Calculated properties

gas-phase ligand-exchange reaction Si(OCH<sub>3</sub>)<sub>4</sub> + SiH<sub>2</sub>Cl<sub>2</sub> → SiCl(OCH<sub>3</sub>)<sub>3</sub> + SiH<sub>2</sub>ClOCH<sub>3</sub>
functional: ωB97X-D3(BJ)
reaction entropy at 298 K and 1 bar: 12.6 J/(mol K)
zero-point contribution to the reaction enthalpy: 0.6 kJ/mol

gas-phase abstraction Al(CH3CH(CH3)O)(CH3)2 + CH3 → Al(CH3CH(CH3)O)(CH2)(CH3) + CH4
functional: ωB97X-D3(BJ)
reaction entropy at 298 K and 1 bar: -12.3 J/(mol K)
zero-point contribution to the reaction enthalpy: 6.7 kJ/mol